compound & space group & functional & result \\
\hline
Mo1 O7 Sc1 Ta1 & P31c & DFT-r2SCAN & computed smallest direct gap 3.90 eV \\
CsAc2CuSe4 & I-42d & r²SCAN+rVV10 & crystal density 6.81 g/cc; E_hull (compound itself excluded from the hull) 69 meV/atom; atomization energy per atom 4.69 eV/atom \\